Calculated properties

Compound, Space group, System, Functional, Remark, Result
Ta2N, #162, Mo_Ta center, optB86b-vdW on r²SCAN geometries, not checked against measurements, "Mo impurity formation energy, referenced to bulk Mo and bulk Ta 0.97 eV"
Cu atom occupying an Ta site in amorphous Ni50Ta50, -, averaged over sites, RPBE on r²SCAN geometries, not checked against measurements; a learned potential made the glass; only 2 sites gave a value, substitutional formation energy referenced to bulk Cu and bulk Ta 0.14 eV
two-atom system of uncharged Rb and Ag in free space, -, "lowest-energy electronic solution found, head-on encounter, energy as ECM", scalar-relativistic r²SCAN, not checked against measurements, distance of closest approach r0 at E = 1000 eV 0.671 angstrom; distance of closest approach r0 at E = 3000 eV 0.4742 angstrom
aqueous [NiCl4(H2O)2]²⁻ ion, -, "geometry: octahedral, multiplicity: 3", ωB97M-V/SMD//B3LYP-D4 with no outer waters, a species may have a lower form, lowest Ni–Cl Wiberg bond index 0.20; maximum Ni–Cl bond order (Wiberg) 0.26; nickel–water Wiberg bond order (WBO) 0.12
aqueous oxidation of the Si-H bond of Si(NH2)3-H (a cluster model of hydrogen-rich nitride or polysilazane) by H2O2, -, "3 additional explicit water molecules, 1 M etchant, stepwise oxidation", ωB97M-V/SMD//B3LYP-D4, this method missed its lab check, "ΔE_elec of the reactant complex vs. separated reactants -44.0 kJ/mol; Eel(INT1, adduct) − Eel(separated reactants) -84.7 kJ/mol; electronic energy change from the isolated reactants to transition state 2 (hydrogen transfer) -56.5 kJ/mol; electronic energy of the addition intermediate Int2 relative to the separated-reactant asymptote -70.4 kJ/mol; electronic energy change from the separated reactants to the third transition state, in which a new Si–O bond is formed -24.1 kJ/mol; electronic energy of the adduct (third intermediate) referenced to the infinitely separated reactants -27.2 kJ/mol"
indium-doped SiGe (F-43m) with a dopant concentration of 8.7×10²⁰ atoms/cm³ (3.7% of the silicon replaced), -, "ordered alloy supercell, periodic charge-neutral doping, pristine r2SCAN lattice constants, SOC not included", LAK on r²SCAN geometries, the same calculation in HSE06 missed its lab check, calculated doping-induced band gap change between the host-like band edges -0.225 eV
zinc-blende InP, F-43m, "Al on In's site, neutral, 1e20 defects/cm³", HSE06 (partly with r²SCAN force constants) + T-matrix and Boltzmann transport, the same calculation in r2SCAN missed its lab check, drop in κ_lat at T = 300 K 48 %; defect-induced thermal resistivity at 300 K 13 m K/kW
Ru adatom on Ir(111), -, -, transition-state theory on r²SCAN+rVV10, this method missed its lab check on barriers; functionals disagree on its spin, jump rate per path along the easiest diffusion direction at 25 °C 1.5e+08 s⁻¹; jump rate per path along the easiest diffusion direction at 100 °C 1e+09 s⁻¹; jump rate per path along the easiest diffusion direction at 250 °C 9.4e+09 s⁻¹; jump rate per path along the easiest diffusion direction at 400 °C 3.2e+10 s⁻¹
the reaction AlH(N(CH3)3)* → Al(N(CH3)3)* + H* on Al-terminated Al3Ti(110), -, -, optB88-vdW//rev-vdW-DF2, the same calculation in rev-vdW-DF2 missed its lab check; the saddle has no imaginary mode on a rigid slab, transition-state energy relative to the adsorbed reactant 0.49 eV
beta-Ga2O3, #12, "Pt_Ga center, octahedrally coordinated Ga site, q = +1, defect density 1e20 cm⁻³, without phonon-carrier scattering", r²SCAN + T-matrix and Boltzmann transport, this method missed its lab check on dopants that give free carriers; the defect's scattering is probably a little low; the longest shear waves are probably too slow, mode-averaged phonon-defect scattering rate at ν = 1 THz 0.38 ns⁻¹
β-Si3N4, -, "Ge_Si-O_N associate, charge 0, spin 1/2, on the N site with 3 Si at a mean 1.73 Å, about Cs symmetry, nucleus: Si with 4 N at 1.71 to 1.74 Å, 2.9 Å from the atom with the most spin, mean of 2 alike", DD-PBE0 on HSE06 geometries, this charge is never the stable one; the isotropic part lacks core polarization, ²⁹Si a_iso 4.62 MHz; anisotropic ²⁹Si hyperfine constant b (A∥ = a + 2b) -0.43 MHz
a-InGaZnO4 at a low density of 5.24 g/cm³, -, "O atom (bonded to 1 In and 2 Ga; 3.80 Å from the defect) at an O vacancy holding one H (charge -1; as H on metal; the missing O was bonded to 2 Ga and 2 Zn; nearest metals Ga at 1.8 Å, Zn at 2.5 Å, Ga at 2.9 Å, In at 3.3 Å and Zn at 3.5 Å)", HSE06 on r²SCAN geometries, "such values missed their lab check; a learned potential made the glass; it may ionize in a larger cell; metals trap two of the electrons, and in HSE06 such forms are almost never as stable as charge +1; includes a lasting rearrangement of the glass", ¹⁷O C_Q 5.50 MHz
gaseous LuH2, -, name: lutetium dihydride, r²SCAN-D4//ωB97X-D3(BJ), not checked against measurements, VIE 6.62 eV; first adiabatic ionization energy 6.51 eV; EA_v 0.77 eV; electron affinity (adiabatic) 0.81 eV; VDE (anion) 0.89 eV
amorphous-phase HfSiO4, -, "one H2O molecule, passing through a ring of 2 Hf, 5 Si and 7 O at one periodic cell's bottleneck, centred 1.46 Å from the nearest atom of the undisturbed structure, closest contact 1.60 Å between H of the gas and O of the glass", r²SCAN on r²SCAN+rVV10 geometries, "not checked against measurements; a learned potential made the glass; for the intact gas, which may also react with the glass; a lower path may be missing", "gas permeation barrier, taken as the maximum insertion energy along the easiest path through the glass with respect to the free gas 0.89 eV; migration barrier from the lowest-energy site to the highest saddle point on the most favorable path through the glass 2.04 eV"
gaseous Cr(CO)2, -, name: dicarbonylchromium, PBE0-D3(BJ)//ωB97X-D3(BJ), -, VIE 6.06 eV; first adiabatic ionization energy 5.74 eV
"atomic S adsorbed on TiN(111), with a full layer of NH in the places of the next N", -, areal density of adsorbates: 1.08 nm⁻², rev-vdW-DF2, an idealized termination; a bond of the surface opens, shortest bond from adsorbate S to surface Ti 2.13 angstrom
amorphous In-Zn oxide (In:Zn = 2:1), -, "O atom (bonded to 3 In and 1 Zn; 3.74 Å from the defect) at an O vacancy holding two H (charge +2; as one H on metal and a hydroxyl; the missing O was bonded to 2 In and 2 Zn; nearest metals In at 2.0 Å, Zn at 2.1 Å, In at 2.7 Å, Zn at 3.3 Å and Zn at 3.4 Å)", r2SCAN meta-GGA, such values missed their lab check; a learned potential made the glass, ¹⁷O C_Q 2.68 MHz; asymmetry parameter η of the electric field gradient tensor 0.29
"h-BN-like Al0.75Sc0.25N with 8.33% B substitution on the cation sublattice, layers constrained to be planar", -, "Al32Sc12B4N48 SQS supercell, one configuration, coherent with wurtzite (0001) at -1% biaxial strain", DFT (PBEsol), the same calculation in HSE06 missed its lab check, calculated VBM–CBM gap (counting any defect levels) 1.81 eV
Si-I, -, "In_Si-Fe_i associate, charge +1, spin 2, about Cs symmetry, nucleus: Si with 3 Si at 2.34 to 2.38 Å, 1 Fe at 2.41 Å and 1 In at 2.65 Å, 2.41 Å from the atom with the most spin, mean of 2 alike", HSE06 hybrid DFT, the isotropic part lacks core polarization, ²⁹Si A-tensor principal component of least magnitude -0.95 MHz; ²⁹Si principal hyperfine coupling constant (intermediate in magnitude) 1.63 MHz; largest-magnitude principal value of the ²⁹Si hyperfine tensor -10.0 MHz
dissociation of adsorbed CH3CCH2 into adsorbed CH3CCH and an adsorbed H atom on Al-terminated γ-TiAl(110), -, -, r²SCAN+rVV10//rev-vdW-DF2, not checked against measurements; the slab's lower magnetic state isn't used, reaction energy at infinite separation of the adsorbed species -0.82 eV
ordered Hf0.5Zr0.5O2, #7, "v_Zr center, polar orthorhombic phase, Hf and Zr in alternate (001) planes, charge -4, atom: O with 1 Hf at 1.97 Å and 1 Zr at 1.98 Å, 2.2 Å from the defect", r2SCAN meta-GGA, -, QTAIM atomic charge of O in the ground state -1.21 e; Bader charge difference Δq of O (defective minus pristine crystal) 0.11 e
InAs (F-43m) with Ge on 6.25% of the As sites (1.1×10²¹ cm⁻³), -, "periodic array of neutral dopants, at the undoped r2SCAN+rVV10 lattice, no spin-orbit coupling", LAK on r²SCAN geometries, the same calculation in HSE06 missed its lab check, "calculated band gap change of the undoped host at the same hole concentration in a jellium background 0.009 eV; optical band gap widening (undoped host, same hole concentration, jellium background) 0.541 eV; m*h,opt of the undoped host at matched carrier density with jellium compensation 0.521 m_0; unscreened plasma energy of the pristine host with as many holes and a uniform compensating background charge 1.72 eV"
the gas-phase reaction V(NtBu)(OEt)3 → V(NtBu)(OEt)2 + OEt, -, -, ωB97M(2)//PBE0-D3(BJ), not checked against measurements, BDE at 298 K 385.6 kJ/mol
gas-phase reaction SiMe3(NEt2) + HF → SiMe3F + HNEt2, -, -, PBE0-D3(BJ), -, transition-state imaginary wavenumber (magnitude) 237 1/cm; internuclear distance of the partially broken F-H bond in the activated complex 1.404 angstrom; internuclear distance of the partially broken Si-N bond in the activated complex 1.886 angstrom; length of the incipient N-H bond at the first-order saddle point 1.091 angstrom; length of the incipient Si-F bond at the first-order saddle point 2.276 angstrom